Calculated properties

Calculations on tetragonal La2YBi3 (I4/mmm) with r2SCAN+rVV10 yield a Fermi-level density of states of 0.099 per eV per atom. With r²SCAN, we obtain for tetragonal HfZrAl6 (I4mm) a Hf 5d partial density of states at the Fermi level per eV per Hf atom of 0.54, a Zr 4d partial density of states at the Fermi level per eV per Zr atom of 0.60 and an Al 3p partial density of states at the Fermi level per eV per Al atom of 0.11.